DFT results

1. CrAgAu<sub>6</sub> in P4/mmm, #123: r²SCAN bulk modulus 139 GPa
2. LaScB<sub>12</sub> in P4/mmm, #123: r²SCAN bulk modulus 175 GPa